Computed values

DFT-r2SCAN gives double perovskite Ba2InNbO6 an ion-clamped dielectric constant (r²SCAN) of 4.53.
DFT-r2SCAN gives ThRhPtSi in Cmcm an atomic volume of 19.0 Å³/atom.
r2SCAN+rVV10 predicts that LiSrAgTe2 in P2/m has a ρ_calc of 5.31 g/cm^3, a formation energy ΔE_cp relative to the most competing phases of 9 meV/atom and an E_coh per atom of 3.53 eV/atom.
r2SCAN+U predicts that Li5Fe3O8 in P2/m has an enthalpy of formation of -1.83 eV/atom.
r2SCAN+D4 gives C6H4O2NCl in P1 an enthalpy of formation of -0.30 eV/atom.
DFT-r2SCAN predicts that LaCd3Bi3 in R-3 has an atomic volume of 32.4 Å³/atom.
DFT-r2SCAN predicts that KBC4N4 in I4_1/a has a net magnetic moment μ of 0.00 μB/atom.
vdW-DF-cx gives La2GaI2 in P-3m1 an enthalpy of formation of -1.05 eV/atom.
G₀W₀@r2SCAN gives K2PdBr6 in Fm-3m (start: r²SCAN) a minimum direct G0W0 band gap (r2SCAN starting point) of 2.04 eV and a direct QP gap minus fundamental QP gap (G_0W_0 from r2SCAN) of 0.02 eV.
DFT-r2SCAN gives Mn4Fe4N in I4/mmm a ρ_calc of 6.89 g/cm^3, a formation energy ΔE_cp relative to the most competing phases of 207 meV/atom, an E_coh per atom of 4.01 eV/atom and a density of states at the Fermi energy of 0.35 per eV per atom.
DFT-HSE06 gives OsAsTe in F-43m a calculated smallest direct gap of 0.97 eV.
DFT-r2SCAN predicts that LiMgMn2S4 in Pmn21 has a ρ_calc of 2.65 g/cm^3, an E_coh per atom of 3.88 eV/atom and a density of states at the Fermi energy of 0.27 per eV per atom.
DFT-PBE predicts that Ta5MoB4 in P4/m has a net magnetic moment μ of 0.00 μB/atom.
DFT-r2SCAN gives TiFeGe in P-62m a calculated energy band gap of 0.00 eV.
r2SCAN+rVV10 gives BaCa2As2 in P-3m1 a net magnetic moment μ of 0.00 μB/atom.
r2SCAN+rVV10 with independent particles and HSE06's gap, at long wavelengths predicts that LiBeN in P2_1/c (gap: HSE06, wavelength: 589, thickness: 500) has a long-wavelength refractive index (IPA) of 1.99 and an IPA birefringence Δn(0) in the static limit of 0.082.